According to r2SCAN+rVV10, the band of the antisymmetric deformation of CH3 bonded to O (2 modes per cell) at the reacting site after the step O-H* + Si(nPr)(OMe)3 → O-Si(nPr)(OMe)2* + MeOH on hydroxylated (101) face of α-cristobalite SiO₂ with 4.9 OH nm⁻² present as single silanols (A_cell = 1.6 nm²) (remark: not checked against measurements; the product may have lower forms) has a per-cell infrared absorption intensity for light polarized normal to the surface of 2.3 km/mol. According to r2SCAN+rVV10, the band of the rock of SiH2 bonded to Cl and Si (mixed with the motion of the slab's own bonds; Si-Cl stretch of Cl bonded to Si; one mode per cell) at the reacting site after the step SiH2Cl2(g) → SiH2Cl* + Cl* (at two bonded surface atoms (bare Si and bare Si)) on Si(110) slab with H atoms on the remaining surface sites (A_cell = 1.3 nm²) (remark: not checked against measurements; this method's intensities are noisy on Si and Ge, and weak ones by twofold or more; the product may have lower forms) has a per-cell infrared absorption intensity for light polarized normal to the surface of 0.2 km/mol. According to PBEsol, the band of the symmetric N-H stretch of weakly hydrogen-bonded NH2 bonded to Hf and Si (one mode per cell) at the reacting site before the step N-HfCl3* + NH3 → N-HfCl2(NH2)* + HCl (earlier: HfCl4 binds at N-H and loses Cl as HCl) on β-phase Si₃N₄ (0001) surface with areal densities of 6.0 NH₂/nm² and 6.0 NH/nm² (A_cell = 1.5 nm²) (remark: not checked against measurements) has a per-cell infrared absorption intensity for light polarized normal to the surface of 1.1 km/mol. According to PBEsol, the band of the O-H stretch of hydrogen-bonded OH bonded to two Hf (one mode per cell) at the reacting site after the step O-H* + SiMe3Cl → O-SiMe3* + HCl on OH-covered monoclinic HfO₂(1̄11) (2.3 terminal OH nm⁻², 2.3 bridging OH nm⁻²) (A_cell = 1.3 nm²) (remark: not checked against measurements; the product may have lower forms) has a per-cell infrared absorption intensity for light polarized normal to the surface of 59 km/mol. At the PBEsol level, the band of the Si-H stretch of SiH bonded to two Ge (one mode per cell) at the reacting site after the step H* + H* → H2(g) (with both atoms from the first of two neighbouring top atoms that aren't dimerised (SiH-H and SiH-H); each site atom also has an outer H) on H-covered Ge(001)-2×1, with its top layer of Si (2.6 nm² cell) (remark: not checked against measurements; the product may have lower forms) shows a per-cell infrared absorption intensity for light polarized normal to the surface of 14 km/mol. According to PBEsol, the band of the symmetric N-H stretch of NH2 bonded to Al (one mode per cell) at the reacting site after the step N-H* + Hf(NEtMe)4 → N-Hf(NEtMe)3* + HNEtMe on AlN(101̄0) surface with each top-layer Al capped by one NH₂ and each top-layer N by one H (A_cell = 0.9 nm²) (remark: not checked against measurements; the product may have lower forms; rough, from few k-points) has an infrared intensity per cell, sum of the two in-plane polarizations of 7.3 km/mol. According to rev-vdW-DF2, the band of the O-H stretch of hydrogen-bonded OH bonded to two Al (mixed with the O-H stretch of weakly hydrogen-bonded OH bonded to two Al; the highest in wavenumber of 3 such; one mode per cell) at the reacting site after the step O-H* + SiMe3Cl → O-SiMe3* + HCl on hydroxylated (0001) surface of α-Al₂O₃ at a bridging OH coverage of 15.3 nm⁻² (A_cell = 1.4 nm²) (remark: not checked against measurements; the product may have lower forms) has a per-cell infrared absorption intensity for light polarized normal to the surface of 91 km/mol.